Computed values

Compound; System; Theory; Remark; Quadrupole coupling C_Q of ¹⁷O [MHz]; Field-gradient asymmetry η
amorphous InGaZnO4 of low density (5.53 g/cm³); "O atom (bonded to 2 In and 1 Zn; 3.96 Å from the defect) at an O vacancy holding one H (charge -1; as H on metal; the missing O was bonded to 3 In and 1 Zn; nearest metals In at 1.7 Å, Zn at 2.0 Å, In at 2.5 Å, In at 2.7 Å and In at 2.8 Å)"; r²SCAN; "such values missed their lab check; a learned potential made the glass; it may ionize in a larger cell; metals trap two of the electrons, and in HSE06 such forms are almost never as stable as charge +1"; 5.05; 0.33